Computed values

[PBEsol] Y2S3 in Pnma, (010) surface plane, 3.8 Å film: surface energy = 0.56 J/m2
[PBEsol] Cr2CoGe in F-43m, (110) surface, 6.0 Å film (remark: doubtful): surface energy = 2.20 J/m2
[PET-OMat-S (machine-learned potential)] AgZnTe2 in I-42d, (110) surface, 8.8 Å film: surface energy = 0.24 J/m2
[r²SCAN] AcScTeO6 in P312, (11-20) surface, 5.4 Å film: surface energy = 1.19 J/m2
[HISS] CsRbBr2F2 in I4mm, (110) surface plane, 11.8 Å film (remark: doubtful: it includes the strain energy of another functional's geometry): surface energy = 0.08 J/m2
[r²SCAN+D3(BJ)-ATM] Ag2InGaTe4 in I-42m, (100) surface plane, 9.4 Å film (remark: doubtful: it includes the strain energy of another functional's geometry): surface energy = 0.60 J/m2
[r²SCAN] CuAlSe2 in R3m, (11-20) surface, 9.9 Å film: surface energy = 0.29 J/m2
[SevenNet-l3i5 (machine-learned potential)] TiAgIn in C2/m, (100) surface plane, 14.3 Å film: surface energy = 1.17 J/m2
[r²SCAN+D3(BJ)-ATM] ZrAg2In in P4mm, (110) surface, 9.0 Å film: surface energy = 1.36 J/m2
[PET-OMat-S (machine-learned potential)] FePdNi in I4mm, (100) surface plane, 6.5 Å film: surface energy = 1.98 J/m2
[r²SCAN] TaIr2Ga in I4/mmm, (100) surface plane, 6.0 Å film: surface energy = 2.79 J/m2
[PBEsol] La6AuAg2 in P-3m1, (10-10) surface plane, 9.4 Å film: surface energy = 0.89 J/m2
[BEEF-vdW] Rh2Pt3 in I4/mmm, (110) surface plane, 5.8 Å film (remark: doubtful: it includes the strain energy of another functional's geometry): surface energy = 2.00 J/m2
[r²SCAN] LaNiGe2 in Pnma, (001) surface, 5.2 Å film: surface energy = 1.18 J/m2
[MACE-MPA-0 (machine-learned potential)] HfZr4C4N in I4/mmm, (001) surface plane, 11.6 Å film: surface energy = 2.21 J/m2
[MACE-MPA-0 (machine-learned potential)] Sc3Mn2PdGe3 in Amm2, (010) surface plane, 5.6 Å film (remark: not the ground state): surface energy = 1.58 J/m2
[PBEsol] Fe4Ge in I4/m, (110) surface, 4.4 Å film: surface energy = 3.15 J/m2
[HSE06] Hf2CN4 in P-3m1, (10-11) surface, 8.5 Å film: surface energy = 0.93 J/m2
[r²SCAN] Sc2Co2Zn in Immm, (100) surface plane, 11.8 Å film: surface energy = 1.80 J/m2
[PBEsol] NaCd4P3 in R-3m, (11-20) surface, 4.3 Å film: surface energy = 0.53 J/m2
[PBEsol] Ag2CdSiS3Te in Cm, (010) surface plane, 7.9 Å film: surface energy = 0.34 J/m2
[LDA] tetragonal scheelite BiVO4 in I41/a, (101) surface plane, 9.3 Å film (remark: doubtful: it includes the strain energy of another functional's geometry): surface energy = 0.68 J/m2
[HSE06] Mg2Rh3Ge2 in R-3m, (10-11) surface plane, 3.6 Å film (remark: doubtful: it includes the strain energy of another functional's geometry): surface energy = 1.59 J/m2
[HISS] SrAu2SiSe4 in I222, (010) surface plane, 7.7 Å film (remark: doubtful: it includes the strain energy of another functional's geometry): surface energy = 0.36 J/m2
[PET-MAD-S 1.6 (machine-learned potential)] Li3BrI2 in Imm2, (100) surface plane, 10.9 Å film: surface energy = 0.17 J/m2
[MACE-MPA-0 (machine-learned potential)] YbCuBi in P63mc, (10-10) surface, 4.0 Å film: surface energy = 0.72 J/m2
[HSE06] Ag2TlAsS4 in I222, (010) surface, 10.1 Å film (remark: doubtful): surface energy = 0.14 J/m2
[MACE-MPA-0 (machine-learned potential)] Fe2Ir in C2/m, (100) surface plane, 16.7 Å film: surface energy = 2.68 J/m2
[r²SCAN+rVV10] Ag5Al4 in I4/mmm, (110) surface plane, 12.3 Å film: surface energy = 1.21 J/m2
[LAK] B2PSb in R3m, (11-20) surface plane, 8.6 Å film (remark: doubtful: it includes the strain energy of another functional's geometry): surface energy = 1.01 J/m2
[HSE06] Mg5Rh4Pd in P4/mmm, (110) surface, 8.8 Å film (remark: doubtful: it includes the strain energy of another functional's geometry): surface energy = 1.59 J/m2
[HISS] Sc4FeTe in C2/c, (010) surface plane, 12.1 Å film (remark: doubtful: it includes the strain energy of another functional's geometry): surface energy = 0.69 J/m2